First-principles data

1. fcc Cu with interstitial B at its Σ5 (310)[001] symmetric tilt grain boundary, coverage of 1 B per 0.20 nm² of grain boundary, strained in tension perpendicular to the boundary at 0 K without Poisson contraction, 40-site bicrystal supercell with a smallest lateral dimension of 3.6 Å and boundaries separated by 12 Å: r²SCAN mean lateral stress at the highest normal stress, tension positive 13.5 GPa, in-plane shear stress on the boundary at peak normal stress 0.0 GPa
2. Σ5 (210)[001] symmetric tilt grain boundary in L12 Al3Sc, uniaxial tensile strain along the GB normal, no Poisson contraction, 0 K, 56-site bicrystal, narrowest width 4.1 Å, GB separation 13 Å, cutoff energy 450 eV: r²SCAN mean lateral stress at the highest normal stress, tension positive 5.7 GPa, in-plane shear stress on the boundary at peak normal stress 0.0 GPa